First-principles data

Task: estimate the r2SCAN result for the neutral In self-interstitial in monoclinic In₄Ga₂AlP₇ (Cm) (42-atom simulation cell).
Answer: calculated widest gap near the Fermi level 0.679 eV and calculated gap between filled and empty levels 0.000 eV

Q: What does PBEsol give for a neutral F vacancy (site 3 of 3) in orthorhombic CsSc₂F₇ (Cmmm) (30-atom simulation cell)?
A: The calculated widest gap near the Fermi level is 6.062 eV and the calculated gap between filled and empty levels is 0.000 eV.

Q: What does DD-RSH-CAM give for a neutral S vacancy (site 6 of 8) in trigonal Hf₂ZrTiS₈ (P3m1) (36-atom simulation cell) (remark: doubtful)?
A: The calculated widest gap near the Fermi level is 0.994 eV.

Task: estimate the HISS result for monoclinic Mg₂CdSn₃O₆ (Cm).
Answer: calculated widest gap near the Fermi level 3.136 eV and calculated gap between filled and empty levels 3.136 eV

Q: What does r2SCAN give for Ba incorporated on the K sublattice (next to 4 F and 2 H) in tetragonal K₂HF (P4/mmm) (on 1 of 16 sublattice sites) (remark: doubtful: the moment doesn't fit the electron count, so bands are partly filled on this k-mesh)?
A: The calculated widest gap near the Fermi level is 3.966 eV and the calculated gap between filled and empty levels is 0.000 eV.

Q: What does HSE06 give for a neutral P-on-As antisite (site 4 of 5) in InAl7PAs7 (Cm) (32-atom cell)?
A: The calculated widest gap near the Fermi level is 2.010 eV and the calculated gap between filled and empty levels is 2.010 eV.

Task: estimate the PBEsol result for Sn incorporated on the Ga sublattice (site 1 of 3) in rhombohedral Ga₃Al₅P₇As (R3m) (on 1 of 9 sublattice sites).
Answer: calculated widest gap near the Fermi level 1.119 eV and calculated gap between filled and empty levels 0.000 eV

Q: What does TASK give for Sn substituting for Si in tetragonal SiS2 (I-42d) (1 in 16)?
A: The calculated widest gap near the Fermi level is 3.668 eV and the calculated gap between filled and empty levels is 3.668 eV.

Q: What does PBEsol give for Bi incorporated on the Hg sublattice (site 2 of 2) in orthorhombic CuHgSeBr (Pmma) (on 1 of 8 sublattice sites)?
A: The calculated widest gap near the Fermi level is 0.509 eV and the calculated gap between filled and empty levels is 0.000 eV.

Q: What does DD-RSH-CAM give for B1 SrO?
A: The calculated widest gap near the Fermi level is 6.177 eV and the calculated gap between filled and empty levels is 6.177 eV.
As measured, SrO (Fm-3m) has a band gap of 5.7 eV.

Task: estimate the r2SCAN result for Ag incorporated on the Hg sublattice in tetragonal MgHgSi₂P₄ (I4̄) (on 1 of 5 sublattice sites).
Answer: calculated widest gap near the Fermi level 1.444 eV and calculated gap between filled and empty levels 0.000 eV

Task: estimate the HSE06 result for Zn substituting for Cu in CuInSiTe4 (I-4) (1 in 5).
Answer: calculated widest gap near the Fermi level 1.569 eV and calculated gap between filled and empty levels 0.000 eV